DFT results

| Crystal | Symmetry | Method | Remark | Hole effective mass (harmonic mean over directions) [m0] |
|---|---|---|---|---|
| cesium cerium iodide (Cs2CeI6) | No. 225 | LDA+U | doubtful | 0.855 |
| carbon dioxide | No. 60 | LDA | - | 2.411 |
| MgGeTl2In2O8 | No. 8 | r2SCAN | doubtful | 1.190 |
| ordered Ti0.5Zr0.5O2 | No. 12 | v2-sregTM | - | 2.583 |